Calculated properties

We ran PET-MAD-S 1.6 (machine-learned potential) on TiPtAl (space group P63/mmc) (+2.4% uniaxial strain along [11-20]) and found that its atomic volume is 15.3 A^3/atom. When rhombohedral Hg2Be3S5 (space group R3m, rhombohedral) is calculated with HSEsol, the atomic volume is 18.0 A^3/atom.